Simulation summary

Crystal & Case & Method & Remark & Solute segregation energy, referenced to a substitutional site in bulk Al (negative values favour segregation) [eV] \\
\hline
copper at the Σ5 (001) twist grain boundary in face-centered cubic aluminum & solute on the Al site 1.2 Å away from the interface plane, boundary area of 0.80 nm² per solute atom & r2SCAN meta-GGA & this method missed its lab check & -0.28 \\